DFT results

When the recoil ejection of F from the surface of initially bare amorphous HfO2, then modified (O replaced by 2 F: 0.8 per nm²) (kick along the outward normal to the F atom, which has 2 F-Hf bonds to the surface and lies 0.57 Å below the highest atom, 1.19 nm² cell at 0 K, one trajectory after a recoil of 9.467 eV) is calculated with r2SCAN molecular dynamics (remark: the fragment may still share charge with the slab where its flight was stopped; a learned potential made the glass), the magnetisation integrated within the F's atomic spheres at t = 5.58 fs is 0.00 Bohr magnetons, the magnetisation integrated within the F's atomic spheres at t = 11.57 fs is 0.00 Bohr magnetons, the magnetisation integrated within the F's atomic spheres at t = 17.05 fs is 0.00 Bohr magnetons, the magnetisation integrated within the F's atomic spheres at t = 24.31 fs is 0.00 Bohr magnetons, the magnetisation integrated within the F's atomic spheres at t = 32.37 fs is 0.00 Bohr magnetons and the magnetisation integrated within the F's atomic spheres at t = 41.22 fs is 0.00 Bohr magnetons.